Computed values

r²SCAN+rVV10 run on orthorhombic CaLa2Te3 (Immm, orthorhombic) finished: reflectance at 450 nm = 17 %, reflectance at 550 nm = 12 %, reflectance at 633 nm = 18 %, reflectance at 650 nm = 19 %